DFT results

ordered Hf$_{0.5}$Zr$_{0.5}$O$_2$ [P$\bar{1}$], C-for-O substitution, ordered alloy, Wyckoff position 2i with 1 Hf, 2 Zr and 1 O neighbors at an average distance of 2.20 Å by r2SCAN (remark: the spin is unsure) → number of unpaired electrons (q = +6) 0.0, number of unpaired electrons (q = +4) 0.0, number of unpaired electrons (q = +3) 1, number of unpaired electrons (q = +1) 1, number of unpaired electrons (q = -1) 1, number of unpaired electrons (q = -2) 0.0
Ga1 In1 O4 Zn1 [P2/m], W-for-In substitution adjacent to a missing Ga atom, Ga and Zn ordered in rows, charge +1, spin 1/2, on the In site with 6 O at a mean 2.19 Å, about C1 symmetry, nucleus: W with 7 O at 1.79 to 2.41 Å, part of the defect, 4.52 Å from the atom with the most spin by HSE06 (remark: transition-metal guests' couplings missed their lab check; not fully relaxed; the isotropic part lacks core polarization; in a test radical the isotropic part was over 25% off the all-electron value) → anisotropic ¹⁸³W hyperfine coupling constant b (A∥ = a + 2b) -0.03 MHz